Simulation summary

With DFT (r2SCAN), we obtain for a neutral O interstitial defect in monoclinic cobalt nickel silicide (Co2NiSi6) (space group C2/m) (36-atom supercell, elemental reference states) (remark: doubtful: it includes the strain energy of another functional's geometry) a formation energy E_f of -1.15 eV.
Calculations on neutral antisite Ru on the Rh sublattice in rhombohedral Ru2RhNiAl4 intermetallic (space group R-3m) (32-atom supercell, elemental reference states) with PET-OMat-S (machine-learned potential) yield a formation energy E_f of 0.81 eV.
Calculations on neutral antisite Cu on the S sublattice in lautite (CuAsS) (24-atom supercell, elemental reference states) with PET-OMAD-S (machine-learned potential) yield a formation energy E_f of 2.58 eV.
Calculations on a neutral O interstitial in ZrNCl (space group R-3m) (24-atom cell, from the pure elements) with DFT (LDA) (remark: doubtful: it includes the strain energy of another functional's geometry) yield a formation energy E_f of 0.19 eV.
Calculations on the neutral Si vacancy (next to 4 Ir, 2 Si and 3 Ti) in orthorhombic titanium iridium silicide (TiIrSi2) (space group Pmc2_1) (32-atom supercell, elemental reference states) with PET-OMat-S (machine-learned potential) yield a formation energy E_f of 0.28 eV.
With DFT (LDA), we obtain for neutral antisite Sn on the Ti sublattice in half-Heusler titanium nickel tin (space group F-43m) (24-atom supercell, elemental reference states) (remark: doubtful: it includes the strain energy of another functional's geometry) a formation energy E_f of 1.58 eV.
With SevenNet-0 (machine-learned potential), we obtain for a neutral H interstitial defect in tetragonal digallium pentatelluride (space group I4/m) (28-atom supercell, Te-rich conditions) a formation energy E_f of 0.63 eV.
With PET-OMat-S (machine-learned potential), we obtain for the neutral In vacancy in trigonal InGaPAs (space group P3m1) (36-atom supercell, elemental reference states) a formation energy E_f of 2.41 eV.
Calculations on neutral antisite Al on the P sublattice (next to 4 Ga) in trigonal Ga5AlN4P2 (space group P3m1) (36-atom supercell, elemental reference states) with PET-OMAD-S (machine-learned potential) yield a formation energy E_f of 1.90 eV.
With PET-OMat-S+D3(BJ) (machine-learned potential), we obtain for the neutral Li vacancy (next to 3 Br and 1 I) in trigonal ordered LiBr0.5I0.5 (space group P3m1) (36-atom supercell, elemental reference states) a formation energy E_f of 2.96 eV.
Calculations on a neutral In interstitial in trigonal indium gallium arsenide (InGa2As3) (space group P3m1) (24-atom supercell, elemental reference states) with DFT (PBE) yield a formation energy E_f of 2.27 eV.
With DFT (LDA), we obtain for the neutral Zr vacancy in C15 ZrMo2 (24-atom supercell, Mo-rich conditions) (remark: doubtful: it includes the strain energy of another functional's geometry) a formation energy E_f of 5.73 eV.
With MACE-MPA-0 (machine-learned potential), we obtain for a neutral W vacancy (site 3 of 3) in NbW3S8 (space group Pmm2) (24-atom cell, from the pure elements) (remark: doubtful: it includes the strain energy of another functional's geometry) a formation energy E_f of 4.40 eV.
Calculations on a neutral Te-on-Mo antisite in WMoTe4 (space group P-6m2) (24-atom cell, from the pure elements) with PET-MAD-S 1.6 (machine-learned potential) (remark: doubtful: it includes the strain energy of another functional's geometry) yield a formation energy E_f of 3.61 eV.
With DFT (PBE), we obtain for the neutral Sn vacancy (10-fold site) in rhombohedral Zr2PtNiSn2 intermetallic (space group R3m) (24-atom supercell, elemental reference states) (remark: doubtful: it includes the strain energy of another functional's geometry) a formation energy E_f of 4.55 eV.
Calculations on the neutral Ta vacancy (site 2 of 2) in monoclinic calcium zirconium tantalum oxide (CaZrTa2O8) (space group C2) (24-atom supercell, elemental reference states) with MACE-MPA-0 (machine-learned potential) yield a formation energy E_f of 13.25 eV.
Calculations on neutral antisite In on the Sc sublattice in tetragonal ordered Sc0.25In0.75N (space group P4/mmm) (referenced to the elemental phases, 32 atoms per supercell, biaxial ε∥ = -3% in (001)) with DFT (PBE) (remark: doubtful: it includes the strain energy of another functional's geometry) yield a formation energy E_f of 4.32 eV.
With DFT (r2SCAN), we obtain for a neutral As interstitial in zinc-blende indium(III) arsenide (space group F-43m) (32-atom supercell, As-rich conditions) (remark: doubtful: it includes the strain energy of another functional's geometry) a formation energy E_f of 2.54 eV.
Calculations on neutral antisite Pb on the Cd sublattice in rhombohedral lead cadmium telluride (PbCdTe2) (space group R-3m) (28-atom supercell, elemental reference states) with DFT (PBEsol) yield a formation energy E_f of -0.16 eV.
Calculations on the neutral W vacancy (site 1 of 2) in gamma-tungstic oxide (32-atom supercell, O-rich conditions) with DFT (r2SCAN) (remark: doubtful: it includes the strain energy of another functional's geometry) yield a formation energy E_f of 3.60 eV.
Calculations on a neutral Ti vacancy in TiPtGe (space group R3m) (under -0.5% of biaxial strain in the (111) plane, 24-atom cell, from the pure elements) with DFT (PBEsol) yield a formation energy E_f of 4.34 eV.
Calculations on the neutral Se vacancy (site 2 of 4) in trigonal titanium tin selenide (TiSnSe4) (space group P3m1) (24-atom supercell, elemental reference states) with rVV10 (remark: doubtful) yield a formation energy E_f of 0.98 eV.
Calculations on the neutral C vacancy in trigonal Ge5Si2C (space group P3m1) (32-atom supercell, elemental reference states) with DFT (PBEsol) yield a formation energy E_f of -2.00 eV.
Calculations on a neutral Hf-on-Si antisite (site 2 of 2) in HfTiSi2O8 (space group I-4m2) (36-atom cell, from the pure elements) with DFT (PBE) (remark: doubtful) yield a formation energy E_f of 1.53 eV.